compound  space group  functional  volume [Å³ per atom]
Ti2Fe2Co2SnGe  P4mm  DFT-r2SCAN  13.1